Computed values

SiCl4* → SiCl3* + Cl* on Ni/Si-terminated NiSi(111) with 6.9 preadsorbed CO per nm², slab area 1.16 × 10⁻¹⁴ cm² per cell by rev-vdW-DF2 (remark: the surface itself rearranges) -> d(Cl–Si) at the transition state for the bond being cleaved 2.40 Å, imaginary frequency of the transition state (magnitude, rigid slab) 101 cm^-1, net atomic Bader charges summed over the adsorbate in the transition state -0.42 e, ZPE correction to E_a,fwd -0.03 eV